At the r²SCAN+rVV10 level, Pd_2 adsorbed on TMS-functionalized α-cristobalite SiO2(101) (2.4 O-TMS and 2.4 OH groups per nm²) (unreacted with the surface) (remark: this method missed its lab check; may include a change of the surface itself; an atom lies within the surface; rests on an intact structure that is metastable against reacting with the surface) shows an energy of the heaped or upright form relative to the flat-lying form of 0.41 eV. According to r²SCAN+rVV10, Zn_3 cluster supported on a MoSe2 monolayer (unreacted with the surface) (remark: this method missed its lab check; the heaped form may be barely stable, or a saddle) has an energy of the heaped or upright form relative to the flat-lying form of 0.74 eV. At the DFT-PBEsol level, Ru_5 cluster supported on a MoTe2 monolayer (unreacted with the surface) (remark: the same calculation in r2SCAN+rVV10 missed its lab check; rests on an intact structure that is metastable against reacting with the surface; the flat form isn't level) shows an energy of the heaped or upright form relative to the flat-lying form of -0.84 eV. According to r²SCAN+rVV10, Fe_2 cluster on the clean GaAs(110) surface (unreacted with the surface) (remark: this method missed its lab check; an atom lies within the surface; rests on an intact structure that is metastable against reacting with the surface; the flat form isn't level) has an energy of the heaped or upright form relative to the flat-lying form of 0.21 eV. According to RPBE, Bi4 cluster on Ir(111) (unreacted with the surface) (remark: the same calculation in r2SCAN+rVV10 missed its lab check) has an energy of the heaped or upright form relative to the flat-lying form of 2.63 eV. At the r²SCAN+rVV10 level, Fe_5 cluster on the clean RuAl(110) surface (unreacted with the surface) (remark: this method missed its lab check; the program warned about an electronic state; the slab's magnetism may be an artefact; its magnetic state differs between methods) shows an energy of the heaped or upright form relative to the flat-lying form of 0.98 eV. At the HSE06+D3(BJ)//r²SCAN+rVV10 level, In_6 cluster on the clean InP(110) surface (unreacted with the surface) (remark: the same calculation in r2SCAN+rVV10 missed its lab check; the flat form isn't level) shows an energy of the heaped or upright form relative to the flat-lying form of 0.55 eV. According to r²SCAN+rVV10, a 4-atom Re cluster on bare MgO(100) (unreacted with the surface) (remark: this method missed its lab check) has an energy of the heaped or upright form relative to the flat-lying form of 0.86 eV. At the r²SCAN+rVV10 level, a 3-atom Pd nanocluster on a bare rutile TiO2(110) support (unreacted with the surface) (remark: this method missed its lab check; depends on the slab's thickness) shows an energy of the heaped or upright form relative to the flat-lying form of 0.60 eV. At the r²SCAN+rVV10 level, Zn5 cluster on Rh(111) (unreacted with the surface) (remark: this method missed its lab check; a larger cell may hold a lower, longer shape; the slab's magnetism may be an artefact) shows an energy of the heaped or upright form relative to the flat-lying form of 0.76 eV. According to HSE06+D3(BJ)//r²SCAN+rVV10, a 4-atom Nb cluster on hydroxylated monoclinic HfO2(-111), with 2.3 terminal OH and 2.3 bridging OH per nm² (unreacted with the surface) (remark: the same calculation in r2SCAN+rVV10 missed its lab check; rests on an intact structure that is metastable against reacting with the surface) has an energy of the heaped or upright form relative to the flat-lying form of 0.50 eV. According to r²SCAN+rVV10, Zn4 cluster on Mo(110) (unreacted with the surface) (remark: this method missed its lab check) has an energy of the heaped or upright form relative to the flat-lying form of 1.18 eV.